First-principles data

3C-silicon carbide, platinum substituting for carbon (Pt_C), q = +1, 1 unpaired spin, defect density 1e20 cm⁻³, RTA at 300 K without phonon-carrier scattering
functional: HSE06 (partly with r2SCAN force constants) + T-matrix and Boltzmann transport
remark: the same calculation in r2SCAN missed its lab check on dopants that give free carriers; the defect's scattering is probably a little low; leaves out scattering by the defect's spin or reorientation; from a small supercell, whose images affect the defect strongly
phonon frequency f_50 at 50% of the accumulated κph: 6.0 THz
phonon MFP Λ at κ_cum/κL = 50%: 110 nm